DFT results

Formula, Case, Method, Remark, s contribution to the local spin moment in the PAW sphere [electrons], p-orbital spin population in the atom's PAW sphere [electrons]
amorphous InGaZnO4 generated with a cooling rate of 270 K/ps, "O atom (neighbours Ga at 1.83 Å (which has 3 O), In at 2.17 Å (6 O), In at 2.21 Å (5 O), In at 2.21 Å (6 O); 2.88 Å from the defect) at an O vacancy (charge +1; the missing O was bonded to 1 In, 1 Ga and 1 Zn; nearest metals Zn at 1.7 Å, Ga at 2.1 Å, In at 2.5 Å, Ga at 3.2 Å and Ga at 3.5 Å)", HSE06 on r2SCAN geometries, a learned potential made the glass; this form is never the stable one in HSE06, 0.006, 0.059